Calculated properties

At the PBEsol level, the band of the bend of NH bonded to two Si (the highest in wavenumber of 3 such; one mode per cell) at the reacting site after the step N-H* + HfBr4 → N-HfBr3* + HBr on (0001)-oriented β-Si3N4 with 6.0 NH2 and 6.0 NH surface species per nm² (1.5 nm² per periodic cell) (remark: not checked against measurements; the product may have lower forms) shows an infrared intensity (per cell, field normal to the surface) of 0.2 km/mol. At the TASK on r2SCAN geometries level, GaAs (F-43m) with F on 6.25% of the As sites (1.4×10²¹ cm⁻³) (periodic array of neutral dopants, at the undoped r2SCAN lattice, site symmetry mm2, no spin-orbit coupling) (remark: not checked against measurements; the host is distorted throughout the cell) shows a calculated mean energy of the impurity band in the gap (above the valence band edge) of 1.78 eV, a calculated bottom of the impurity band in the gap (above the valence band edge) of 1.52 eV, a calculated top of the impurity band in the gap (above the valence band edge) of 2.22 eV, a filling of the impurity band in the gap of 0.0 %, a share on F of the impurity band in the gap of 1 % and a share on F's neighbors of the impurity band in the gap of 42 %. At the r²SCAN level, V on W's site in amorphous W50Si20N30 (mean over sites) (remark: a learned potential made the glass) shows a Bader charge of V of 1.26 e, a Bader volume of V of 9.6 Å³, a magnetic moment of V of 0.2 μB and a distance from V to its nearest atom of 1.94 Å. At the rev-vdW-DF2 level, the (1,3-cyclohexadiene)(cyclo[C(CH2)CHCHCHCH])Ir fragment on Ir(100) (chd: 1,3-cyclohexadiene) (remark: this method missed its lab check; an adsorbate's ring lies on the surface, and has nearly left its metal) shows a formation energy (against Ir(s), CH4(g) and H2(g)) of 8.21 eV. At the r²SCAN level, S on C's site at the Si core of the Frank partial of vacancy type in SiC in P63mc (4H polytype, Burgers vector 1/4[0001], line along ⟨11-20⟩, fault plane (0001), lowest core structure found, one defect per 12.3 Å of line) (remark: not checked against measurements) shows a transition level above the bulk valence band (+2/0, at the core) of 1.32 eV, a transition level above the bulk valence band (+2/+1, in the bulk) of 2.11 eV and a transition level above the bulk valence band (+1/0, in the bulk) of 2.38 eV. According to binary-encounter-Bethe (BEB) theory on G0W0 levels//ωB97X-D3(BJ), gaseous SnEt2Cl2 (name: dichlorodiethyltin) (remark: not checked against measurements) has a total electron-impact ionization cross section at 12 eV of 0.523 Å², a total electron-impact ionization cross section at 15 eV of 3.26 Å², a total electron-impact ionization cross section at 20 eV of 8.81 Å², a total electron-impact ionization cross section at 30 eV of 16.4 Å², a total electron-impact ionization cross section at 50 eV of 22.1 Å² and a total electron-impact ionization cross section at 70 eV of 22.9 Å². According to LC-ωPBE-D3(BJ)/SMD//B3LYP-D4, the aqueous cleavage of the Ge-Ge bond of Ge(OGeH3)3-GeH3 (a cluster model of germanium under its native oxide) by F⁻ (3 additional explicit H₂O, etchant at 1 mol L⁻¹, associative reaction path) (remark: this method missed its lab check; no saddle was found, so a constrained structure stands in for it) has a Gibbs energy of the second transition state relative to the separated reactants (Ge-Ge breaks, 25 °C) of 155.0 kJ/mol. According to r²SCAN, an O atom (bonded to 2 Ga and 1 Zn; 3.00 Å from the defect) at an O vacancy (charge 0; the missing O was bonded to 2 In, 1 Ga and 1 Zn; nearest metals Zn at 1.4 Å, In at 1.8 Å, In at 2.3 Å, Ga at 2.7 Å and Ga at 3.8 Å) in amorphous In-Ga-Zn oxide (In:Ga:Zn = 2:3:1) (remark: such values missed their lab check; a learned potential made the glass) has a quadrupole coupling C_Q of ¹⁷O of 6.45 MHz and a field-gradient asymmetry η of 0.61. According to HISS, a vacancy–magnesium defect pair (Vac_O–Mg_Hf) in ordered Hf0.5Zr0.5O2 in Pc (O site, 2 Hf + 1 Zr neighbours at a mean 2.11 Å, net moment 1 μB at charge -1 and 0 μB at charge -2, metastable form at charge -2) (remark: the host also self-traps holes; such values missed their lab check) has an emission width at 0 K (hole capture at charge -2) of 0.52 eV. According to r2SCAN+rVV10 on rescaled r2SCAN geometries, a sulfur interstitial defect (S_i) in purple gold in Fm-3m (S_Au plus the kicked-out Au atom, p_S2 = 1 bar, competing compounds not considered) (remark: not checked against measurements; the lowest interstitial has a host atom off its site, which may take a high barrier to reach; in the undisturbed crystal it would dissolve less, bind to vacancies more strongly and perhaps move faster) has a log10 of the solubility in S atoms per host atom (100 °C) of -16.5, a log10 of the solubility in S atoms per host atom (400 °C) of -11.0 and a log10 of the solubility in S atoms per host atom (800 °C) of -8.4. According to RPBE//r2SCAN+rVV10, the ligand transfer F* + BCl3 → Cl* + BFCl2, which hands Cl to a top Ba atom (originally bonded to 7 F) on BaF2(111) (1.48 nm² cell) (remark: r2SCAN+rVV10 missed its lab check on barriers; a lower path may exist; the saddle may be that of another motion) has an activation barrier (from the adsorbed state) of -0.03 eV, a transition-state energy (relative to the separated reactants) of -0.49 eV and a reverse barrier (from the adsorbed products) of 0.08 eV. At the LAK on r2SCAN geometries level, a Ga atom (bonded to 4 O; to 5 O without the defect; 3.72 Å from the defect) at an O vacancy with one H 3.0 Å away (charge -1; as H on metal; the missing O was bonded to 3 Ga; the metals nearest to the vacant site are Ga at 1.4 Å, Ga at 1.7 Å, Ga at 2.2 Å, Ga at 3.5 Å and Ga at 3.5 Å) in In-Ga-O in the amorphous phase (In:Ga at. ratio 1:5) (remark: such values missed their lab check; a learned potential made the glass; metals trap two of the electrons, and in HSE06 such forms are almost never as stable as charge +1; includes a lasting rearrangement of the glass) shows a quadrupole coupling C_Q of ⁷¹Ga of 26.7 MHz. According to LAK on r2SCAN geometries, a Zn atom (bonded to 4 O; 3.39 Å from the defect) at an O vacancy (charge +2; the missing O was bonded to 1 Ga and 3 Zn; nearest metals Zn at 2.1 Å, Zn at 2.3 Å, Ga at 2.9 Å, Zn at 2.9 Å and Zn at 3.4 Å) in amorphous InGaZnO_x (In/Ga/Zn molar ratio 1/1/2) (remark: such values missed their lab check; a learned potential made the glass) has a quadrupole coupling C_Q of ⁶⁷Zn of -10.8 MHz. At the HSE06 ΔSCF on r2SCAN+rVV10 geometries level, a Zr atom (bonded to 4 N, and to O of the surface) of intact adsorbed Zr(NMe2)4 on dried amorphous SiO2 surface with strained, exposed Si and a free OH density of 1.4 nm⁻² (surface concentration Γ = 0.69 nm⁻²) (remark: its lab check passed, but had no case like this; one small patch, and a learned potential made the glass; the surface is metastable, as it has a lower form; its calibration, in a metal, may not carry over; less sure for a transition metal in a compound) shows a core-level Zr 3d5/2 binding energy (from the vacuum level of the adsorbate-free surface, calibrated to one measured line) of 187.22 eV. At the r²SCAN level, ZrO2 in P21/c (baddeleyite structure, axes a < b < c, β = 99°, in shear on (011) along [100], other stresses relaxed) (remark: on a coarse k-mesh that may miss the band edges) shows a band gap (at r2SCAN's highest stress) of 4.19 eV. At the DD-PBE0 on HSE06 geometries level, a tantalum–aluminum defect pair (Ta_Sn–Al_Sn) in rutile stannic oxide in P4_2/mnm (charge +1, spin 1/2, about Cs symmetry, nucleus: Sn with 6 O at 2.05 to 2.10 Å, 4.64 Å from the atom with the most spin, mean of 2 alike) shows a net spin on the atom (in its Voronoi cell) of 0.000 electrons.